Computed values

crystal & symmetry & functional & Bader partial charge averaged over Mn sites [e] & Bader partial charge averaged over Rh sites [e] & Bader partial charge averaged over Sn sites [e] & Bader partial charge averaged over B sites [e] \\
\hline
SnRh$_{5}$Mn$_{2}$B$_{2}$ & P4/mbm & DFT-r2SCAN & 0.98 & -0.53 & 0.62 & 0.04 \\